According to r²SCAN+rVV10, triclinic C21H15BrN2S (P-1) has an avg. Bader vol. (C) of 10.7 Å^3, an avg. Bader vol. (H) of 6.4 Å^3, an avg. Bader vol. (N) of 14.2 Å^3, an avg. Bader vol. (S) of 27.8 Å^3 and an avg. Bader vol. (Br) of 34.7 Å^3.

At the DFT (r2SCAN) level, hexagonal Ba6GeSn2 (P-62m) shows an avg. Bader vol. (Ba) of 34.4 Å^3, an avg. Bader vol. (Sn) of 60.7 Å^3 and an avg. Bader vol. (Ge) of 53.3 Å^3.

According to DFT (r2SCAN), Ba2AuIn4Ge3 (P-4m2) has an avg. Bader vol. (Ba) of 28.4 Å^3, an avg. Bader vol. (Au) of 29.3 Å^3, an avg. Bader vol. (In) of 24.9 Å^3 and an avg. Bader vol. (Ge) of 27.9 Å^3.

At the DFT (r2SCAN) level, rhombohedral Al2Li3 (R-3m) shows an avg. Bader vol. (Li) of 3.8 Å^3 and an avg. Bader vol. (Al) of 34.7 Å^3.

According to r²SCAN+rVV10, Cd3Ga2Cl8 (C2/m) has an avg. Bader vol. (Cd) of 15.8 Å^3, an avg. Bader vol. (Ga) of 25.0 Å^3 and an avg. Bader vol. (Cl) of 30.8 Å^3.

At the DFT (r2SCAN) level, hexagonal Am4FeOS6 (P63mc) shows an avg. Bader vol. (Fe) of 10.9 Å^3, an avg. Bader vol. (Am) of 19.2 Å^3, an avg. Bader vol. (O) of 11.7 Å^3 and an avg. Bader vol. (S) of 24.2 Å^3.

According to DFT (r2SCAN), cubic K2LaNpO6 (Fm-3m) has an avg. Bader vol. (K) of 19.7 Å^3, an avg. Bader vol. (La) of 18.6 Å^3, an avg. Bader vol. (Np) of 13.1 Å^3 and an avg. Bader vol. (O) of 16.4 Å^3.

According to r²SCAN+rVV10, rhombohedral As2CaU (R-3m) has an avg. Bader vol. (Ca) of 14.2 Å^3, an avg. Bader vol. (U) of 21.8 Å^3 and an avg. Bader vol. (As) of 33.7 Å^3.

At the DFT (r2SCAN) level, CrFe4Ga (Imma) shows an avg. Bader vol. (Cr) of 11.4 Å^3, an avg. Bader vol. (Fe) of 12.2 Å^3 and an avg. Bader vol. (Ga) of 13.6 Å^3.

According to DFT (r2SCAN), tetragonal AgS2Yb (I41/amd) has an avg. Bader vol. (Ag) of 19.0 Å^3, an avg. Bader vol. (Yb) of 14.4 Å^3 and an avg. Bader vol. (S) of 25.4 Å^3.

At the DFT (r2SCAN) level, monoclinic O6RbSi2Y (C2/c) shows an avg. Bader vol. (Rb) of 21.8 Å^3, an avg. Bader vol. (Y) of 12.5 Å^3, an avg. Bader vol. (Si) of 2.9 Å^3 and an avg. Bader vol. (O) of 15.9 Å^3.

According to DFT (r2SCAN), orthorhombic Se3UV (Pnma) has an avg. Bader vol. (U) of 20.4 Å^3, an avg. Bader vol. (V) of 11.4 Å^3 and an avg. Bader vol. (Se) of 27.1 Å^3.

According to DFT (r2SCAN), monoclinic Nb4O8Sr (Cm) has an avg. Bader vol. (Sr) of 15.3 Å^3, an avg. Bader vol. (Nb) of 12.1 Å^3 and an avg. Bader vol. (O) of 12.6 Å^3.

At the DFT (r2SCAN) level, rhombohedral Co7Ga2Y3 (R-3m) shows an avg. Bader vol. (Y) of 14.7 Å^3, an avg. Bader vol. (Co) of 15.4 Å^3 and an avg. Bader vol. (Ga) of 14.9 Å^3.

According to DFT (r2SCAN), TiFe22B6 (Fm-3m) has an avg. Bader vol. (Ti) of 9.2 Å^3, an avg. Bader vol. (Fe) of 11.0 Å^3 and an avg. Bader vol. (B) of 8.9 Å^3.

According to DFT (r2SCAN), hexagonal ordered ZrSb0.25As0.5P0.25 (P-6m2) has an avg. Bader vol. (Zr) of 14.7 Å^3, an avg. Bader vol. (Sb) of 31.7 Å^3, an avg. Bader vol. (As) of 25.8 Å^3 and an avg. Bader vol. (P) of 25.9 Å^3.